Simulation summary

HfSnGe2O8 (space group Cmmm), (100) surface, 9.7 Å film / SevenNet-0 (machine-learned potential) / surface energy per unit area: 1.0 J/m^2
FeCoNi$_2$(11-20) surface (space group No. 164), film 7.4 angstroms in thickness / HSE06 hybrid DFT / calculated bandgap: 0.0 eV
Ru$_5$Rh$_3$Co$_4$ (space group No. 156), Cu on the Co site (Cu$_{Co}$) (next to 6 Co, 3 Rh and 3 Ru), x_Cu = 25% / HSE06 hybrid DFT / N(E) within ~0.4 eV of E$_F$: 0.602 states/eV per atom / spin polarization ratio near the Fermi energy: -0.95 % / total magnetic moment per cell: 7.875 μ_B / maximum atom-resolved spin moment: 2.312 μ_B
ThIrAl (space group P-62m), (10-10) surface, 12.3 Å film / r2SCAN meta-GGA / surface energy per unit area: 1.6 J/m^2
IrAgGe$_2$(100) surface (space group No. 31), film 5.5 angstroms in thickness / optB88-vdW / N(E) within ~0.2 eV of E$_F$: 0.486 states/eV per atom
SrCa4S5 (space group C2/m) / HSE12 / calculated widest band gap in the vicinity of the Fermi level: 3.848 eV / calculated E$_{LUMO}$ − E$_{HOMO}$: 3.848 eV
ordered Ba$_{0.5}$Sr$_{0.5}$SnZnSb$_2$ (space group No. 8) / r2SCAN meta-GGA / mean nearest-neighbour (NN) distance of barium for a coordination number of 11: 3.698 Å / mean nearest-neighbour (NN) distance of strontium for a coordination number of 11: 3.675 Å
HfCo$_6$As$_4$ (space group No. 187) / HSE06 hybrid DFT / N(E) within ~0.4 eV of E$_F$: 0.444 states/eV per atom
KLaS2 (space group R-3m), (11-20) surface, 8.5 Å film / HSE06 hybrid DFT / calculated direct gap E$_g$,dir: 3.494 eV
ZrB$_{12}$(001) surface (space group No. 225), film 11.0 angstroms in thickness / r2SCAN meta-GGA / work function φ: 5.3 eV
Ge4Si3C (space group Cm) / r2SCAN meta-GGA / N(E) within ~0.4 eV of E$_F$: 0.057 states/eV per atom
ReSeTe, neutral Te-on-Se antisite (site 2 of 2) in a sheet, 36-atom cell / HSE06 hybrid DFT (remark: doubtful) / E$_{vac}$ − E$_{CBM}$: 3.7 eV
Cd3ZnS3Te (space group P3m1), (11-20) surface, 6.2 Å film / r2SCAN meta-GGA / calculated direct gap E$_g$,dir: 2.251 eV
HfTaSi, (001) film, about 7 Å thick (on the ordered crystal's own axes), with Zr for the outermost Hf / DFT-LDA / work function φ: 3.5 eV
orthorhombic perovskite ZnGeO$_3$, B on the Ge site (B$_{Ge}$), 1 in every 8 substituted / HLE17 / total magnetic moment per cell: 0.997 μ_B / maximum atom-resolved spin moment: 0.481 μ_B
RhTeBr, neutral Te on the Br site (Te$_{Br}$) in a sheet, 36-atom host supercell, chemical potentials taken from the elemental phases / SevenNet-0 (machine-learned potential) (remark: doubtful) / E$_f$: 0.8 eV
VPtGa (space group No. 107) / DFT-LDA / N(E) within ~0.2 eV of E$_F$: 0.844 states/eV per atom / average Fermi velocity: 2.316 10⁵ m/s
Zr3TiWSi3 (space group P-6c2), Hf substituting for Ti, 1 in 4 / r2SCAN meta-GGA / N(E) within ~0.4 eV of E$_F$: 0.554 states/eV per atom
ordered Sr$_{0.5}$Ca$_{0.5}$SnO$_3$ (space group No. 31), Na on the Ca site (Na$_{Ca}$), 1 in every 4 substituted / DFT (PBEsol) / substitution energy E$_{sub}$: 5.0 eV
ErCoGa5 (space group P4/mmm), neutral Ga vacancy (12-fold site), 28-atom cell / DFT (PBEsol) / spin polarization ratio near the Fermi energy: -62.83 % / maximum atom-resolved spin moment: 2.542 μ_B
Mn$_5$NiS$_8$ (space group No. 119), Cu on the Mn site (Cu$_{Mn}$) (4-fold site), 1 in every 10 substituted / DFT (PBEsol) / substitution energy E$_{sub}$: 0.0 eV
BaCuSe$_2$ (space group No. 129) / MACE-MPA-0 (machine-learned potential) / Hill shear modulus: 13.97 GPa / Hill Young's modulus E$_H$: 37.78 GPa / C$_{11}$: 63.01 GPa / C$_{12}$: 44.80 GPa / C$_{13}$: 23.14 GPa / C$_{33}$: 75.76 GPa
SrCo2Al9 (space group P6/mmm), Fe substituting for Co, 1 in 4 / DFT (PBEsol) / substitution energy E$_{sub}$: 0.5 eV
Li$_4$ScIn$_3$Te$_8$ (space group No. 12) / HISS+SOC (remark: doubtful: it includes the strain energy of another functional's geometry) / mixing enthalpy with respect to Pnnm LiScTe$_2$ and Pnnm LiInTe$_2$: 9.078 meV per atom